When an In atom (bonded to 4 O; to 5 O without the defect; 3.03 Å from the defect) at interstitial H (charge -1; as a hydroxyl; nearest metals In at 2.8 Å, In at 2.8 Å, In at 3.0 Å, In at 3.0 Å and In at 3.2 Å) in amorphous InGaO_x (In/Ga = 2/1) is calculated with LAK on r2SCAN geometries (remark: such values missed their lab check, which had only other elements; a learned potential made the glass; metals trap two of the electrons, and in HSE06 such forms are almost never as stable as charge +1; includes a lasting rearrangement of the glass), the ¹¹⁵In C_Q is 244 MHz.
We ran HSE06 on r2SCAN geometries on an In atom (bonded to 6 O; to 5 O without the defect; 3.57 Å from the defect) at an O vacancy (charge 0; the missing O was bonded to 3 In; nearest metals In at 2.1 Å, In at 2.2 Å, In at 2.8 Å, In at 3.6 Å and In at 3.6 Å) in amorphous multicomponent oxide with In, Ga and Zn cations in a mole ratio of 10:1:1 (remark: such values missed their lab check, which had only other elements; a learned potential made the glass; it may ionize in a larger cell; includes a lasting rearrangement of the glass) and found that its ¹¹⁵In C_Q is 231 MHz.
When an In atom (neighbours O at 2.07, 2.11, 2.16, 2.18, 2.24 and 2.24 Å; nearest metal Ga at 2.88 Å; 3.06 Å from the defect) at interstitial H (charge +1; as a hydroxyl; nearest metals Ga at 2.4 Å, Ga at 2.6 Å, Ga at 2.9 Å, Ga at 2.9 Å and In at 3.1 Å) in amorphous In-Ga oxide (In:Ga = 1:5) is calculated with DFT (r2SCAN) (remark: such values missed their lab check, which had only other elements; a learned potential made the glass; includes a lasting rearrangement of the glass), the ¹¹⁵In C_Q is -215 MHz and the electric-field-gradient (EFG) asymmetry η is 0.42.
We ran DFT (r2SCAN) on an In atom (bonded to 6 O at 2.07 to 2.27 Å) in amorphous multicomponent oxide with In, Ga and Zn cations in a mole ratio of 2:3:1 (defect-free, quenched sample 3) (remark: such values missed their lab check, which had only other elements; a learned potential made the glass) and found that its ¹¹⁵In C_Q is -78 MHz and its electric-field-gradient (EFG) asymmetry η is 0.85.
We ran LAK on r2SCAN geometries on an In atom (with a share of the trapped electrons; neighbours O at 2.06, 2.14, 2.21 and 2.24 Å; nearest metal Zn at 2.73 Å; 5.04 Å from the defect) at interstitial H (charge -1; as a hydroxyl; nearest metals Zn at 2.3 Å, Zn at 2.4 Å, Zn at 2.7 Å, In at 2.7 Å and In at 3.0 Å) in amorphous InZnO_x (In/Zn = 2/1) (remark: such values missed their lab check, which had only other elements; a learned potential made the glass; it may ionize in a larger cell; metals trap two of the electrons, and in HSE06 such forms are almost never as stable as charge +1) and found that its ¹¹⁵In C_Q is 125 MHz and its electric-field-gradient (EFG) asymmetry η is 0.70.
We ran LAK on r2SCAN geometries on an In atom (neighbours O at 2.08, 2.08, 2.12, 2.13 and 2.34 Å; nearest metal In at 2.94 Å; 2.32 Å from the defect) at an O vacancy (charge +2; the missing O was bonded to 3 In; nearest metals In at 2.3 Å, In at 2.4 Å, In at 2.8 Å, In at 3.6 Å and In at 3.6 Å) in amorphous In-Ga-Zn oxide (In:Ga:Zn = 4:1:1) (remark: such values missed their lab check, which had only other elements; a learned potential made the glass; includes a lasting rearrangement of the glass) and found that its ¹¹⁵In C_Q is 273 MHz and its electric-field-gradient (EFG) asymmetry η is 0.06.
We ran HSE06 on r2SCAN geometries on an In atom (bonded to 6 O; 2.53 Å from the defect) at interstitial H (charge +1; as a hydroxyl; nearest metals Zn at 2.4 Å, Zn at 2.4 Å, In at 2.5 Å, In at 2.6 Å and In at 2.7 Å) in amorphous multicomponent oxide with In, Ga and Zn cations in a mole ratio of 2:1:3 (remark: such values missed their lab check, which had only other elements; a learned potential made the glass; the sign means little, as η is near 1) and found that its ¹¹⁵In C_Q is -168 MHz.
We ran DFT (r2SCAN) on an In atom (bonded to 5 O and 1 H; to 5 O without the defect; 1.92 Å from the defect) at an O vacancy with one H 4.1 Å away (charge -1; as H on metal; the missing O was bonded to 2 In and 2 Zn; the metals nearest to the vacant site are Zn at 1.6 Å, In at 1.8 Å, In at 2.5 Å, In at 3.1 Å and Zn at 3.3 Å) in amorphous InZnO_x (In/Zn = 1/1) (remark: such values missed their lab check, which had only other elements; a learned potential made the glass; metals trap two of the electrons, and in HSE06 such forms are almost never as stable as charge +1) and found that its ¹¹⁵In C_Q is -195 MHz and its electric-field-gradient (EFG) asymmetry η is 0.15.